Calculated properties

Compound, Symmetry, System, Functional, Remark, Result
dissociative ionization of gaseous SeH(SiH₃) to SeH⁺ + SiH₃ + 2e⁻ by electron impact, -, -, PBE0-D3(BJ)//ωB97X-D3(BJ), not checked against measurements, thermochemical threshold energy at 0 K 12.96 eV
amorphous porous organosilicate (SiCOH) with a 2:3 molar ratio of methyl groups to silicon (Si₂₇C₁₈O₄₅H₅₄ structural model), -, "reaction Si-CH3 + H2 → Si-H + CH4 of one molecule with one Si-CH3 bond, in the activated complex, from one site chosen for its low-lying saddle point, scissile bond 1.84 Å, target Si with a first shell of 3 O and 1 C, leaving C with 3 H and 1 Si at 110°, 111° and 111° to the scissile bond", r²SCAN+rVV10, the glass is a bond-switching model; other bonds change too, Bader charge of the attacked Si 3.19 e; Bader charge of the leaving C -0.52 e; Bader charge of the molecule's attacking H -0.52 e; Bader charge of the transferred H 0.10 e
beta-Ga₂O₃, #12, "copper on the gallium site, charge -1, spin 1/2, on the Ga site with 6 O at a mean 2.00 Å, about C1 symmetry, nucleus: Cu with 6 O at 1.95 to 2.25 Å, part of the defect and with the most spin", PBEsol on HSE06 geometries, "transition-metal guests' couplings missed their lab check; the orbital term is left out, and may be large", axial ⁶³Cu hyperfine coupling b (A∥ = a + 2b) 240 MHz
aqueous [Al(OH)3-OSi(OH)3]⁻, -, before the bond indicated by the dash is attacked, B3LYP-D4/C-PCM, continuum solvation is poor at so high a charge, Al-O distance (bond to the leaving group) 1.773 Å
a-TiO₂ slab with 4.1 surface OH per nm², -, "reaction HfCp(OMe)3 → Hf(C5H5)(OMe)2* + OMe* (HfCp(OMe)3 = (cyclopentadienyl)trimethoxohafnium), 1.46 nm² surface unit cell, gas-phase pressure of 10 Pa", transition-state theory on r²SCAN+rVV10, "this method missed its lab check on sticking probabilities; one patch of a glass that a learned potential made; the product can fall back, so it assumes a further step that takes 1 s; the saddle may be that of another motion; with estimated vibrations", "log10 of the net rate per site in s⁻¹, ignoring competing reactions (150 °C) -5.0; log10 of the net rate per site in s⁻¹, ignoring competing reactions (250 °C) -3.9; log10 of the net rate per site in s⁻¹, ignoring competing reactions (350 °C) -4.7; log10 of the net rate per site in s⁻¹, ignoring competing reactions (450 °C) -6.7"
pristine MgO(100), -, "etch step CH3Cl(g) → CH3 (on 1 O) + Cl (on 1 Mg) (CH3Cl breaking its C-Cl bond), cell area 1.41 nm²", transition-state theory on r²SCAN+rVV10, not checked against measurements, "log10 of the rate of crossing the barrier in s⁻¹ (from the gas at 1 Torr, per free site, 25 °C) -20.8; log10 of the rate of crossing the barrier in s⁻¹ (from the gas at 1 Torr, per free site, 250 °C) -10.6; log10 of the rate of crossing the barrier in s⁻¹ (from the gas at 1 Torr, per free site, 600 °C) -5.1; log10 of the rate constant of crossing the barrier in s⁻¹ (from the adsorbed state, 25 °C) -16.8; log10 of the rate constant of crossing the barrier in s⁻¹ (from the adsorbed state, 250 °C) -4.3; log10 of the rate constant of crossing the barrier in s⁻¹ (from the adsorbed state, 600 °C) 2.4"
alpha-quartz SiO2, P3221, "Nb on Si's site, net spin 2 μB at charge -1 and 1 μB at charge -2", DFT (r2SCAN), a lower electronic state was found; such energies were too low in their lab check, vertical photoionization energy (electron release from charge -2) 3.59 eV; vertical emission energy if radiative (hole capture at charge -2) 3.02 eV
a-W₅₄Si₃₆N₁₀, -, "liquid-quenched, without atomic vibrations", LDA + Kubo-Greenwood on PBEsol geometries, the same calculation in r2SCAN missed its lab check on glasses; a learned potential made the glass, residual resistivity 192 μΩ cm